{"compound": "trigonal Li₃MgB₅", "space_group": "P3̄m1", "method": "r2SCAN", "ρ [g/cm3]": 1.64, "decomposition energy (negative if stable) [meV/atom]": 46, "cohesive energy [eV atom⁻¹]": 4.33, "DOS at EF [per eV per atom]": 0.20}
{"compound": "tetragonal ThIr₂", "space_group": "I4̄2d", "method": "r2SCAN", "ρ [g/cm3]": 18.10, "decomposition energy (negative if stable) [meV/atom]": 4, "cohesive energy [eV atom⁻¹]": 7.60, "DOS at EF [per eV per atom]": 0.93}
{"compound": "orthorhombic DyTl₂In₂", "space_group": "Cmmm", "method": "r2SCAN", "ρ [g/cm3]": 10.21, "decomposition energy (negative if stable) [meV/atom]": 56, "DOS at EF [per eV per atom]": 0.44}
{"compound": "monoclinic Ta₂O₃I₄", "space_group": "C2/m", "method": "r2SCAN+rVV10", "ρ [g/cm3]": 6.19, "decomposition energy (negative if stable) [meV/atom]": 32, "cohesive energy [eV atom⁻¹]": 5.18}
{"compound": "hexagonal Ti₂V₂AlC₂N", "space_group": "P6₃/mmc", "method": "r2SCAN", "ρ [g/cm3]": 5.03, "decomposition energy (negative if stable) [meV/atom]": -28, "cohesive energy [eV atom⁻¹]": 6.36, "DOS at EF [per eV per atom]": 0.19}
{"compound": "rhombohedral Al₂Si₃C₃N₂", "space_group": "R3m", "method": "r2SCAN", "ρ [g/cm3]": 3.24, "cohesive energy [eV atom⁻¹]": 6.16}
{"compound": "MnCl3", "space_group": "R3", "method": "r2SCAN+rVV10", "ρ [g/cm3]": 2.94, "decomposition energy (negative if stable) [meV/atom]": 30, "cohesive energy [eV atom⁻¹]": 3.23}
{"compound": "antiperovskite Ca₃BiN", "space_group": "Pm3̄m", "method": "PBEsol", "ρ [g/cm3]": 5.01}
{"compound": "trigonal beryllium", "space_group": "P3̄m1", "method": "r2SCAN", "ρ [g/cm3]": 1.90, "decomposition energy (negative if stable) [meV/atom]": 46, "cohesive energy [eV atom⁻¹]": 3.75, "DOS at EF [per eV per atom]": 0.04, "observed": "Be (30-layer polytype, P63/mmc): density 1.85 g/cm³ (polycrystal, grade O-30H); Be (P63/mmc): cohesive energy 3.36 eV per atom (heat of atomization)"}
{"compound": "cubic Hf₂TcRh", "space_group": "Fm3̄m", "method": "r2SCAN", "ρ [g/cm3]": 13.55, "decomposition energy (negative if stable) [meV/atom]": 12, "cohesive energy [eV atom⁻¹]": 6.93, "DOS at EF [per eV per atom]": 0.35}
{"compound": "Ti2InC", "space_group": "P63/mmc", "method": "r2SCAN", "ρ [g/cm3]": 6.15, "decomposition energy (negative if stable) [meV/atom]": -42, "cohesive energy [eV atom⁻¹]": 5.64, "DOS at EF [per eV per atom]": 0.28, "observed": "density 6.2 g/cm³ (theoretical density from lattice parameters)"}
{"compound": "monoclinic MgZnWN₃", "space_group": "Cc", "method": "r2SCAN", "ρ [g/cm3]": 6.98, "cohesive energy [eV atom⁻¹]": 4.80, "DOS at EF [per eV per atom]": 0.233}
{"compound": "YInSb2O8", "space_group": "P2", "method": "r2SCAN", "ρ [g/cm3]": 6.38, "decomposition energy (negative if stable) [meV/atom]": 31, "cohesive energy [eV atom⁻¹]": 5.01}
{"compound": "MoCoP2", "space_group": "P63/mmc", "method": "r2SCAN", "ρ [g/cm3]": 6.90, "decomposition energy (negative if stable) [meV/atom]": -13, "cohesive energy [eV atom⁻¹]": 4.90, "DOS at EF [per eV per atom]": 0.45}
{"compound": "hexagonal LiTiB₄", "space_group": "P6/mmm", "method": "r2SCAN", "ρ [g/cm3]": 3.05, "cohesive energy [eV atom⁻¹]": 5.74, "DOS at EF [per eV per atom]": 0.182}
{"compound": "monoclinic Pb₂HoSbO₆", "space_group": "P2₁/c", "method": "r2SCAN", "ρ [g/cm3]": 9.26, "decomposition energy (negative if stable) [meV/atom]": 16}
{"compound": "tetragonal Na₃Br", "space_group": "P4/nmm", "method": "r2SCAN+rVV10", "ρ [g/cm3]": 1.87, "decomposition energy (negative if stable) [meV/atom]": 68, "cohesive energy [eV atom⁻¹]": 2.05, "DOS at EF [per eV per atom]": 0.29}
{"compound": "Tl2TiO3", "space_group": "Pnma", "method": "r2SCAN+rVV10", "ρ [g/cm3]": 7.50, "decomposition energy (negative if stable) [meV/atom]": -33, "cohesive energy [eV atom⁻¹]": 5.12}
{"compound": "rhombohedral lutetium oxyfluoride", "space_group": "R3̄m", "method": "r2SCAN", "ρ [g/cm3]": 9.30, "decomposition energy (negative if stable) [meV/atom]": 14, "cohesive energy [eV atom⁻¹]": 6.77}
{"compound": "tetragonal Li₂CdSiTe₄", "space_group": "I4̄", "method": "r2SCAN", "ρ [g/cm3]": 4.43, "decomposition energy (negative if stable) [meV/atom]": -3}
{"compound": "hexagonal ScBeB", "space_group": "P6₃/mmc", "method": "r2SCAN", "ρ [g/cm3]": 3.09, "decomposition energy (negative if stable) [meV/atom]": 135, "cohesive energy [eV atom⁻¹]": 5.07, "DOS at EF [per eV per atom]": 0.38}
{"compound": "rhombohedral Rb₄BaSb₂", "space_group": "R3̄m", "method": "r2SCAN+rVV10", "ρ [g/cm3]": 3.87, "decomposition energy (negative if stable) [meV/atom]": 105, "cohesive energy [eV atom⁻¹]": 2.22}
{"compound": "Tl2SrSnSe3", "space_group": "R3m", "method": "r2SCAN+rVV10", "ρ [g/cm3]": 6.70, "cohesive energy [eV atom⁻¹]": 3.56}
{"compound": "cubic LiTlO₂", "space_group": "Fd3̄m", "method": "r2SCAN", "ρ [g/cm3]": 8.34, "decomposition energy (negative if stable) [meV/atom]": 45, "cohesive energy [eV atom⁻¹]": 3.54}